Formula	Method	Remark	BDE at 298 K [kJ mol⁻¹]
gas-phase reaction ZrPhCl3 → ZrCl3 + Ph	ωB97M(2)//PBE0-D3(BJ)	not checked against measurements	336.7